crystal, symmetry, method, cell volume per atom [Å³/atom]
Na3(OH)2Br, P21/m, PBE, 20
B2H4O9Si4, P1, PBE, 27